At the DFT (r2SCAN) level, WMoTc2 [Fm-3m] shows a density of 13.12 g/cm³, an energy above competing phases of 64 meV/atom, a cohesive energy of 6.47 eV/atom and a states at Fermi level of 1.04 per eV per atom. At the DFT (r2SCAN) level, BaS₃ [P4̄2₁m, #113] shows a density of 3.85 g/cm³, an energy above competing phases of -28 meV/atom and a cohesive energy of 4.01 eV/atom. Experiment gives BaS3 (P-421m) a density of 3.94 g/cm³. According to DFT (r2SCAN), AlSiCN [P3m1, #156] has a density of 3.25 g/cm³, an energy above competing phases of 40 meV/atom and a cohesive energy of 6.09 eV/atom. According to r2SCAN+rVV10, Zn4Sb2Te3 [P-4m2] has a density of 5.50 g/cm³, an energy above competing phases of 45 meV/atom and a cohesive energy of 2.53 eV/atom. According to DFT (r2SCAN), Mg₄BeSi₁₀O₂₅ [P2/c, #13] has a density of 2.34 g/cm³, an energy above competing phases of 38 meV/atom and a cohesive energy of 6.21 eV/atom. According to DFT (r2SCAN), LaGa₂N₃ [Cmc2₁, #36] has a density of 6.34 g/cm³, an energy above competing phases of 48 meV/atom and a cohesive energy of 4.91 eV/atom. At the r2SCAN+rVV10 level, wurtzite CdSe shows a density of 5.59 g/cm³, an energy above competing phases of -379 meV/atom and a cohesive energy of 2.73 eV/atom. When it is measured, the density is 5.66 g/cm³ and the cohesive energy is 108.8 kcal/mol (atomization energy per formula unit). At the r2SCAN+rVV10 level, InAl2Sb3 [Cmc21] shows a density of 4.80 g/cm³, an energy above competing phases of 7 meV/atom and a cohesive energy of 3.31 eV/atom. At the DFT (r2SCAN) level, Ca2Cu3Zn8Al6 [Cmcm] shows a density of 5.32 g/cm³, an energy above competing phases of 10 meV/atom, a cohesive energy of 2.85 eV/atom and a states at Fermi level of 0.22 per eV per atom. At the DFT (r2SCAN) level, Ti₈N₇ [Fmmm, #69] shows a density of 5.29 g/cm³, an energy above competing phases of 4 meV/atom, a cohesive energy of 6.61 eV/atom and a states at Fermi level of 0.40 per eV per atom. At the r2SCAN+rVV10 level, BaTeF₆ [P2₁2₁2₁, #19] shows a density of 5.49 g/cm³, an energy above competing phases of 15 meV/atom and a cohesive energy of 4.31 eV/atom. At the r2SCAN+rVV10 level, Bi₄(O₂)F₁₀ [P1̄, #2] shows a density of 8.27 g/cm³, an energy above competing phases of 112 meV/atom and a cohesive energy of 3.83 eV/atom. At the DFT-PBEsol level, Mg₃SnBr₃ [Pm3̄m, #221] shows a density of 3.92 g/cm³, an energy above competing phases of 290 meV/atom and a states at Fermi level of 0.81 per eV per atom. According to r2SCAN+rVV10, PbSb₂O₆ [P3̄1m, #162] has a density of 6.95 g/cm³, an energy above competing phases of -64 meV/atom and a cohesive energy of 4.47 eV/atom. According to r2SCAN+U, LaMgVO5 [P21/c] has a density of 4.30 g/cm³ and an energy above competing phases of 97 meV/atom. According to r2SCAN+U, CoFe₂TcO₆ [R3, #146] has a density of 5.81 g/cm³ and an energy above competing phases of 23 meV/atom. According to DFT (r2SCAN), KMgBr₃ [R3̄, #148] has a density of 3.16 g/cm³, an energy above competing phases of 38 meV/atom and a cohesive energy of 3.11 eV/atom. At the DFT (r2SCAN) level, GdLu₃O₆ [Ia3̄, #206] shows a density of 9.01 g/cm³, an energy above competing phases of 10 meV/atom and a cohesive energy of 7.22 eV/atom. According to r2SCAN+rVV10, MgZr₂N₃ [P3̄m1, #164] has a density of 5.95 g/cm³, an energy above competing phases of 38 meV/atom, a cohesive energy of 6.47 eV/atom and a states at Fermi level of 0.18 per eV per atom. According to r2SCAN+rVV10, NaBiTeSe [F4̄3m, #216] has a density of 6.28 g/cm³, an energy above competing phases of 10 meV/atom and a cohesive energy of 2.95 eV/atom. At the DFT (r2SCAN) level, BiSc₆Se₅ [C2/m, #12] shows a density of 5.63 g/cm³, an energy above competing phases of 54 meV/atom, a cohesive energy of 4.87 eV/atom and a states at Fermi level of 0.54 per eV per atom. According to r2SCAN+rVV10, AlSb [Pm3̄n, #223] has a density of 3.39 g/cm³, an energy above competing phases of 225 meV/atom and a cohesive energy of 3.28 eV/atom. When AlSb (F-43m) is measured, the cohesive energy is 3.52 eV per atom. When AlSb (cubic, F-43m) is measured, the density is 4.26 g/cm³ (298 K). According to DFT (r2SCAN), Na₅Ba₂Te₂ [P4/nmm, #129] has a density of 2.68 g/cm³, an energy above competing phases of 62 meV/atom, a cohesive energy of 2.44 eV/atom and a states at Fermi level of 0.36 per eV per atom. At the DFT (r2SCAN) level, Ag₄Au₃Cd₄ [Immm, #71] shows a density of 12.13 g/cm³, an energy above competing phases of 16 meV/atom, a cohesive energy of 2.50 eV/atom and a states at Fermi level of 0.26 per eV per atom. According to r2SCAN+rVV10, Lu3Se4 [C2/m] has a density of 8.05 g/cm³, an energy above competing phases of -8 meV/atom, a cohesive energy of 5.56 eV/atom and a states at Fermi level of 0.25 per eV per atom. According to DFT (r2SCAN), Sc₄TiO₈ [Amm2, #38] has a density of 3.53 g/cm³ and a cohesive energy of 7.05 eV/atom. According to SCAN, WIrBe₂ [Fm3̄m, #225] has a density of 14.59 g/cm³ and a states at Fermi level of 0.58 per eV per atom. According to r2SCAN+rVV10, Ag₂CdGeTe₄ [I4̄, #82] has a density of 5.97 g/cm³, an energy above competing phases of 6 meV/atom and a cohesive energy of 2.89 eV/atom. At the DFT (r2SCAN) level, K₄Mg₃ZnAs₄ [P4̄2m, #111] shows a density of 3.17 g/cm³, an energy above competing phases of 10 meV/atom and a cohesive energy of 2.57 eV/atom. At the vdW-DF-cx level, LiSH [P4/nmm, #129] shows a density of 1.33 g/cm³ and an energy above competing phases of 34 meV/atom. When LiSH (P42/mmc) is measured, the density is 1.38 g/cm³. According to DFT (r2SCAN), Li₇Sr₃Mg₃O₃F₁₃ [P4/nmm, #129] has a density of 3.56 g/cm³, an energy above competing phases of 27 meV/atom and a cohesive energy of 4.87 eV/atom. At the DFT (r2SCAN) level, Li₆Mg₂Ta₅Sb₅O₃₀ [P1, #1] shows a density of 6.59 g/cm³, an energy above competing phases of 49 meV/atom and a cohesive energy of 5.55 eV/atom.